Calculated properties

In2Al3PAs4 (Imm2), +3% biaxial strain in the (001) plane
functional: GW (G0W0@HSE06)
calculated E_g^dir: 1.853 eV